Simulation summary

According to r2SCAN+rVV10, CsSnSbTe3 in P2_1/m (gap: G0W0, wavelength: 589, thickness: 500) has a calculated Kane energy E_P of the lowest direct interband transition of 0.94 eV. According to r²SCAN, Ba2CdS3 in Pnma (gap: G0W0, wavelength: 589, thickness: 500) has a calculated Kane energy E_P of the lowest direct interband transition of 0.00 eV. According to r2SCAN+rVV10, AgMg2InTe4 in I-42m (gap: HSE06, wavelength: 589, thickness: 500) has a calculated Kane energy E_P of the lowest direct interband transition of 9.19 eV. According to r²SCAN, breyite (CaSiO3) in P-1 (gap: HSE06, wavelength: 589, thickness: 500) has a calculated Kane energy E_P of the lowest direct interband transition of 0.08 eV. According to r2SCAN+rVV10, K2ZnTe2 in Ibam (gap: G0W0, wavelength: 589, thickness: 500) has a calculated Kane energy E_P of the lowest direct interband transition of 0.08 eV. At the r²SCAN level, Al2GeTe in I-42d (gap: HSE06, wavelength: 589, thickness: 500) shows a calculated Kane energy E_P of the lowest direct interband transition of 0.01 eV. According to r2SCAN+rVV10, elpasolite Cs2NaYF6 in Fm-3m (gap: HSE06, wavelength: 193, thickness: 500) has a calculated Kane energy E_P of the lowest direct interband transition of 8.31 eV.